When YAlGe (space group Cmcm) (structure optimized with r2SCAN, axes chosen so that b > c > a) is calculated with r2SCAN with spin–orbit coupling, the ballistic conductance per unit area across the (001) plane is 0.329 ×10¹⁵ S/m², the ballistic conductance per unit area across the (100) plane is 0.458 ×10¹⁵ S/m², the ballistic conductance per unit area across the (010) plane is 0.270 ×10¹⁵ S/m², the ballistic conductance per unit area across the (110) plane is 0.438 ×10¹⁵ S/m², the ballistic conductance per unit area across the (101) plane is 0.410 ×10¹⁵ S/m² and the ballistic conductance per unit area across the (011) plane is 0.326 ×10¹⁵ S/m². When LuIrGe (space group Pnma) (geometry optimized at the r²SCAN level, axis convention b < a < c) is calculated with DFT-PBEsol, the ballistic conductance per unit area across the (001) plane is 0.218 ×10¹⁵ S/m², the ballistic conductance per unit area across the (100) plane is 0.197 ×10¹⁵ S/m², the ballistic conductance per unit area across the (010) plane is 0.259 ×10¹⁵ S/m², the ballistic conductance per unit area across the (110) plane is 0.244 ×10¹⁵ S/m², the ballistic conductance per unit area across the (101) plane is 0.220 ×10¹⁵ S/m² and the ballistic conductance per unit area across the (011) plane is 0.268 ×10¹⁵ S/m².